| formula | symmetry | system | method | remark | vacuum work function [eV] |
|---|---|---|---|---|---|
| LaRu$_2$SiAs | I4mm | (100) surface, film thickness 12.6 Å | DFT-HSE06 | - | 4.04 |
| HfAu$_2$Al | P6$_3$/mmc | (10$\bar{1}$0) surface, film thickness 7.6 Å | DFT-r2SCAN | - | 4.34 |
| Hf$_3$TaNb$_2$C$_6$ | C2/m | (010) surface, film thickness 4.8 Å | DFT-r2SCAN | - | 3.74 |
| AgAl | C2/m | (100) surface, 4.1 Å film | DFT-PBEsol | - | 4.40 |
| Fe$_2$Ni$_3$Cu | P4/mmm | (101) surface, film thickness 12.1 Å | DFT-r2SCAN | - | 4.30 |
| TiGe | - | (001) thin film, ~9 Å thick | DFT-PBEsol | - | 3.99 |
| NiAu4Zn3 | P4/mmm | (110) surface, 6.6 Å film | DFT-PBEsol | - | 4.92 |
| MgIr$_2$In | Fm$\bar{3}$m | (110) surface, film thickness 8.9 Å | DFT-PBEsol | - | 4.48 |
| Hf4Ru3Ir | I4/mmm | (100) surface, 11.4 Å film | DFT-HSE06 | - | 4.45 |
| SrPd$_2$GaSi | P4/nmm | (100) surface, film thickness 8.6 Å | DFT-PBEsol | - | 3.63 |
| PdNb$_2$Te$_6$ | - | iridium on the niobium site (Ir$_{\mathrm{Nb}}$) in a sheet, 1 out of 6 | DFT-r2SCAN | doubtful | 4.72 |
| ZrNb$_2$C$_2$ | - | (100) thin film, ca. 10 Å thick, in the ordered crystal's own setting, outermost C sites occupied by B | DFT-HSE06 | - | 3.99 |
| Ba$_3$Ag$_2$Sn$_2$ | C2/m | (010) surface, film thickness 7.4 Å | DFT-HSE06 | - | 2.86 |
| Pt$_3$Cu$_4$ | R3m | (11$\bar{2}$0) surface, film thickness 6.7 Å | HISS | - | 4.65 |
| ScAuAg | - | (110) thin film, about 7 Å thick, with copper in place of the outermost silver | DFT-r2SCAN | - | 3.96 |
| Ba$_2$Cd | I4/mmm | (110) surface, film thickness 11.9 Å | DFT-r2SCAN | - | 2.46 |
| IrNiSn4 | P4/mmm | (101) surface, 7.2 Å film | DFT-PBEsol | - | 4.25 |
| W$_2$Mo$_{13}$ | P$\bar{1}$ | (100) surface, film thickness 10.2 Å | DFT-HSE06 | - | 3.89 |
| PtNi2Cu3 | P3m1 | (11-20) surface, 6.5 Å film | DFT-r2SCAN | doubtful | 4.63 |
| Pt$_6$Cu$_5$Sb | - | (001) thin film, ca. 12 Å thick, in the ordered crystal's own setting, outermost Cu sites occupied by Au | DFT-r2SCAN | - | 5.46 |
| BaPtAl2 | Cmcm | (001) surface, 3.7 Å film | r²SCAN+SOC | - | 3.28 |
| La3CSb | P63/mmc | (10-10) surface, 6.0 Å film | DFT-HSE06 | - | 2.89 |
| SrMgAu2Zn2 | P-3m1 | (11-20) surface, 4.5 Å film | DFT-r2SCAN | - | 3.78 |
| PtAu$_3$ | I4/mmm | (100) surface, film thickness 8.2 Å | DFT-r2SCAN | - | 5.29 |